First-principles data

Within PBE+D3(BJ), a two-dimensional crystal of BiSb₅Te₉ is found to have an ionization energy of 5.08 eV.
Within DFT (LDA), a two-dimensional crystal of ordered AlSe₀.₅S₀.₅ (ε_biax = +2% in plane) is found to have an ionization energy of 5.99 eV.
Within r2SCAN+rVV10, a two-dimensional crystal of ordered WSe₁.₅S₀.₅ (ε_biax = +0.5% in plane) (remark: doubtful) is found to have an ionization energy of 5.66 eV.
A two-dimensional crystal of ZrHfS₂Se₂ (ε_biax = +1.5% in plane) was studied in DFT-PBE, where its ionization energy equals 6.01 eV.